Ag3P11 (Cm), O on P's site, site 2a at 0.81 0 0.04 | HSE06 | charge-state transition level (+1/−1) referenced to the VBM 0.89 eV | charge-state transition level (+1/−1) under the CBM 0.56 eV
baddeleyite-type NbON (P21/c), Nb vacancy | r2SCAN with HSE06 band edges | charge-state transition level (+3/+1) referenced to the VBM 1.30 eV | charge-state transition level (+3/+1) under the CBM 1.47 eV | charge-state transition level (+1/−5) referenced to the VBM 1.91 eV | charge-state transition level (+1/−5) under the CBM 0.85 eV
Si5O(PO4)6 (R-3, no. 148), native Si interstitial | HSE06 | charge-state transition level (−1/−2) referenced to the VBM 6.65 eV | charge-state transition level (−1/−2) under the CBM 1.19 eV
Ge2SiS4 (P21/c), Al on Si's site | HSE06 (remark: further charges may be stable) | charge-state transition level (+1/−1) referenced to the VBM 0.52 eV | charge-state transition level (+1/−1) under the CBM 2.52 eV
ordered Hg0.25Cd0.75Te (P-43m, no. 215), vacancy on the Te sublattice | DD-RSH-CAM (remark: further charges may be stable) | charge-state transition level (+2/0) referenced to the VBM 0.81 eV | charge-state transition level (+2/0) under the CBM 0.63 eV
α-quartz SiO2, Al–Ga defect pair (Al_Si–Ga_Si) | HSE06 (remark: the host may rearrange around Al_Si–Ga_Si(+1)) | charge-state transition level (+1/0) referenced to the VBM 0.35 eV | charge-state transition level (+1/0) under the CBM 7.44 eV
Hg2GeO4 (Fddd, no. 70), Sb dopant on a Ge site | HSE06 | charge-state transition level (+1/0) referenced to the VBM 2.24 eV | charge-state transition level (+1/0) under the CBM 0.04 eV
Y(BH4)3 (Fm-3c), Zr on Y's site | HSE06 | charge-state transition level (+1/0) referenced to the VBM 4.20 eV | charge-state transition level (+1/0) under the CBM 1.70 eV | charge-state transition level (0/−1) referenced to the VBM 5.85 eV | charge-state transition level (0/−1) under the CBM 0.05 eV
Sm2CoScO6 (P21/c, no. 14), Mg dopant on a Sc site | HSE06 (remark: further charges may be stable; 4f levels left out) | charge-state transition level (0/−1) referenced to the VBM 0.94 eV | charge-state transition level (0/−1) under the CBM 3.36 eV
InGeSe (R-3m, no. 166), I dopant on a Se site | DD-RSH-CAM | charge-state transition level (+1/0) referenced to the VBM 0.93 eV | charge-state transition level (+1/0) under the CBM 0.01 eV
perovskite CaSnO3, Li dopant on a Ca site | r2SCAN with HSE06 band edges | charge-state transition level (0/−1) referenced to the VBM 1.20 eV | charge-state transition level (0/−1) under the CBM 2.99 eV
orthorhombic V2O5 (Pmmn, no. 59), native O interstitial | DD-RSH-CAM (remark: further charges may be stable) | charge-state transition level (0/−2) referenced to the VBM 3.56 eV | charge-state transition level (0/−2) under the CBM 0.92 eV
Mg3N2 (Ia-3), N vacancy, site 8a at 0 0 0 | r2SCAN with HSE06 band edges | charge-state transition level (+3/+2) referenced to the VBM 0.29 eV | charge-state transition level (+3/+2) under the CBM 2.46 eV | charge-state transition level (+2/+1) referenced to the VBM 1.09 eV | charge-state transition level (+2/+1) under the CBM 1.67 eV | charge-state transition level (+1/0) referenced to the VBM 2.72 eV | charge-state transition level (+1/0) under the CBM 0.03 eV
2H-MoS2 (P63/mmc, no. 194), interstitial Mg | r2SCAN+rVV10 with HSE06 band edges (remark: further charges may be stable) | charge-state transition level (+2/+1) referenced to the VBM 1.17 eV | charge-state transition level (+2/+1) under the CBM 0.30 eV | charge-state transition level (+1/0) referenced to the VBM 1.38 eV | charge-state transition level (+1/0) under the CBM 0.09 eV
CaLaAgTe3 (P21/m), Te vacancy, site 2e at 0.75 0.25 1.0 | r2SCAN+rVV10 with HSE06 band edges (remark: further charges may be stable) | charge-state transition level (+2/+1) referenced to the VBM 0.46 eV | charge-state transition level (+2/+1) under the CBM 0.79 eV | charge-state transition level (+1/0) referenced to the VBM 0.54 eV | charge-state transition level (+1/0) under the CBM 0.71 eV
ordered W0.5Mo0.5S2 (Cmm2, no. 35), N dopant on a S site, site 4e at 0 0.38 0.83 | r2SCAN+rVV10 with HSE06 band edges | charge-state transition level (0/−1) referenced to the VBM 0.10 eV | charge-state transition level (0/−1) under the CBM 1.43 eV